DFT results

Calculations on boron on a lattice site (B(C)) in carbon (Fd-3m) (uncharged, spin moment 1 μ_B per defect, 1e20 defects per cm³, 300 K, single-mode relaxation time approximation) with PBEsol (partly with r2SCAN force constants) + T-matrix and Boltzmann transport (remark: the same calculation in r2SCAN missed its lab check; leaves out scattering by the defect's spin or reorientation; the change in the bonds probably reaches beyond the atoms calculated; rough, as its electronic state depends on the k-points; the force constants are rough; sensitive to a small gap between the defect's levels) yield a cut-off frequency below which phonon modes account for 50% of the lattice heat conduction of 9.5 THz and a phonon mean-free-path threshold below which 50% of heat conduction occurs of 560 nm.
With ωB97M-V//ωB97X-D3(BJ), we obtain for the gas-phase dissociation InMe2⁺ → InMe⁺ + CH3 (remark: not checked against measurements) a dissociation energy at 0 K of 2.71 eV.
With r2SCAN+rVV10//rev-vdW-DF2, we obtain for N₂H₄* → NH₂NH* + H* on ethylbenzene-precovered Ru(0001) (1.3 molecules/nm²) (1.59 nm² cell, PhEt: ethylbenzene) (remark: the same calculation in rev-vdW-DF2 missed its lab check on clean surfaces' barriers) an intrinsic activation energy of the surface step, from the adsorbed reactant of 0.88 eV and a transition-state energy relative to the separately adsorbed products of 1.72 eV.
With rev-vdW-DF2, we obtain for the decomposition of chemisorbed or physisorbed SiH₃Cl to surface-bound SiH₃ and Cl on Co/Si-terminated CoSi₂(110) (remark: it probably has a faster way to split) a d(Si–Cl) at the transition state for the bond being cleaved of 2.19 Å, a transition-state imaginary-mode wavenumber with immobile slab atoms, sign dropped of 144 cm-1, a total net Bader charge of the adsorbed species in the TS geometry of -0.12 e and a zero-point energy correction to the forward activation energy of -0.04 eV.